Simulation summary

When Ni$_{18}$Al$_4$GaSi [I4/mmm, No. 139] is calculated with r2SCAN, the electronic DOS in a window of about ±0.4 eV centered on the Fermi energy is 0.622 states/eV per atom, the spin polarization ratio near the Fermi energy is -47.59 %, the maximum spin magnetic moment on a single atom is 0.332 Bohr magnetons and the mixing energy relative to Ni$_9$Al$_2$Si and Ni$_9$Al$_2$Ga in the P4/mmm structure is -4.716 meV/atom.
When Ga$_\text{Al}$ in Nb$_6$WAl [Pm$\bar{3}$, No. 200] (substituted fraction x = 1/4) is calculated with LDA, the electronic DOS in a window of about ±0.4 eV centered on the Fermi energy is 0.834 states/eV per atom.